{"compound": "Cu2Ti3O8", "space_group": "C2/m", "system": "neutral Li interstitial, 26-atom cell", "method": "WC", "remark": "not the ground state", "net spin magnetisation per cell [Bohr magnetons]": 3, "highest spin magnetic moment among all atomic sites [Bohr magnetons]": 0.450}
{"compound": "HfPt9Zn2", "space_group": "P4/mmm", "system": "neutral Pt vacancy (site 4 of 4), 24-atom cell", "method": "r2SCAN", "D(E) averaged from about 0.4 eV below to about 0.4 eV above E_F [states/eV per atom]": 0.653}
{"compound": "Cs1 K1 O1", "space_group": "No. 12", "method": "LDA", "electron band mass [m_0]": 0.40}
{"compound": "Al1 Zn1 Zr2", "space_group": "No. 139", "system": "(100) face, d_slab = 8.6 Å", "method": "HSE06", "theoretical band gap [eV]": 0.00}
{"compound": "MoSeTe", "space_group": "P63mc", "system": "neutral Se vacancy, 24-atom cell, from the pure elements", "method": "rev-vdW-DF2", "defect formation energy [eV]": 3.30}
{"compound": "Ga1 In1 P1 Sb1", "space_group": "No. 25", "system": "(100) face, d_slab = 14.7 Å", "method": "r2SCAN", "theoretical E_g^dir [eV]": 0.539}
{"compound": "Mn2CuAs2O8", "space_group": "P-1", "system": "neutral H interstitial, 26-atom cell", "method": "LDA", "remark": "doubtful: the cells may be in different spin or electronic states, so their differences needn't come from the stated change", "net spin magnetisation per cell [Bohr magnetons]": 19}
{"compound": "Mg1 Mn1 Sn4", "space_group": "No. 69", "system": "neutral Mn vacancy (V_Mn), 24-site supercell", "method": "LDA", "D(E) averaged from about 0.4 eV below to about 0.4 eV above E_F [states/eV per atom]": 0.614, "degree of spin polarisation around E_F [%]": -5.02, "net spin magnetisation per cell [Bohr magnetons]": 2.385, "highest spin magnetic moment among all atomic sites [Bohr magnetons]": 2.534}
{"compound": "Rb2CaMgSb2", "space_group": "P-4m2", "system": "neutral Rb vacancy, 24-atom cell", "method": "r2SCAN", "avg. 1NN radial relaxation around the defect (+ outward, − inward) [Å]": 0.000, "displacement d_max of the most displaced host atom [Å]": 0.146}
{"compound": "Ag2 Fe1 S4 Sn1", "space_group": "No. 42", "system": "Bi dopant on a Sn site (Bi_Sn), on 1 of 4 sublattice sites", "method": "r2SCAN", "remark": "doubtful", "net spin magnetisation per cell [Bohr magnetons]": 0.406, "highest spin magnetic moment among all atomic sites [Bohr magnetons]": 3.371}
{"compound": "Hf1 Mo1 Nb2", "space_group": "No. 123", "system": "(110) face, d_slab = 6.8 Å", "method": "r2SCAN+SOC", "D(E) averaged from about 0.2 eV below to about 0.2 eV above E_F [states/eV per atom]": 1.089}
{"compound": "BaCaZn", "space_group": "I4mm", "system": "(110) surface, 13.6 Å film", "method": "HSE06", "theoretical band gap [eV]": 0.00}